Simulation summary

HfO₂ (hafnia) [#137], neutral point defect Va_Hf, 24-atom supercell at -3% (001) epitaxial strain
functional: DFT (PBEsol)
total spin moment per cell: 4 Bohr magnetons
maximum spin magnetic moment on a single atom: 0.559 Bohr magnetons

cubic perovskite CsCaF3 [Pm-3m], Bi substituting for Ca, 1 in 7
functional: DFT (PBEsol)
total spin moment per cell: 1 Bohr magnetons
maximum spin magnetic moment on a single atom: 0.377 Bohr magnetons

Zr₃Ge₃N₈ [#146], neutral point defect Va_N (next to 3 Ge), 28-atom supercell
functional: revTPSS
remark: doubtful
total spin moment per cell: 0.016 Bohr magnetons
maximum spin magnetic moment on a single atom: 0.001 Bohr magnetons

InAl2N3 [P3m1], neutral Al vacancy (site 4 of 4), 48-atom cell
functional: WC
remark: doubtful: the moment doesn't fit the electron count, so bands are partly filled on this k-mesh
total spin moment per cell: 2.083 Bohr magnetons
maximum spin magnetic moment on a single atom: 0.210 Bohr magnetons

MgV₂O₆ (magnesium metavanadate) [#12], neutral point defect Va_O (3-fold site), 27-atom supercell
functional: DFT (PBE)
total spin moment per cell: 2 Bohr magnetons

B₂AsSb [#160], neutral point defect Va_Sb, 28-atom supercell
functional: DFT-LDA
total spin moment per cell: 1 Bohr magnetons
maximum spin magnetic moment on a single atom: 0.709 Bohr magnetons

CuI (copper iodide) [#160], point defect Zn_Cu (site 4 of 4), Zn doping level: 25%
functional: LDA+U
remark: doubtful
total spin moment per cell: 0.013 Bohr magnetons
maximum spin magnetic moment on a single atom: 0.004 Bohr magnetons

Si₃Ge₃N₈ [#6], neutral point defect Va_Si (site 1 of 3), 28-atom supercell
functional: PBEsol+D3(BJ)
total spin moment per cell: 4 Bohr magnetons
maximum spin magnetic moment on a single atom: 0.677 Bohr magnetons

ScInN₂ [#2], neutral point defect Va_Sc (site 2 of 2), 24-atom supercell
functional: DFT (PBEsol)
remark: doubtful: it relaxed to a cell whose proportions differ from the given one's by over 8%
total spin moment per cell: 0.617 Bohr magnetons
maximum spin magnetic moment on a single atom: 0.070 Bohr magnetons

Sc₃InN₄ [#47], neutral point defect Va_Sc (site 2 of 2), 32-atom supercell
functional: DFT (r2SCAN)
remark: doubtful: the moment doesn't fit the electron count, so bands are partly filled on this k-mesh
total spin moment per cell: 2.184 Bohr magnetons
maximum spin magnetic moment on a single atom: 0.228 Bohr magnetons

MnAl₂Te₄ [#121], point defect Pb_Al, substitution level 1/8
functional: DFT (PBE)
remark: doubtful
total spin moment per cell: 0.090 Bohr magnetons
maximum spin magnetic moment on a single atom: 4.151 Bohr magnetons

NaLiAsPN₄ [#82], point defect C_N, substitution level 1/16
functional: DFT (PBEsol)
total spin moment per cell: 1 Bohr magnetons
maximum spin magnetic moment on a single atom: 0.338 Bohr magnetons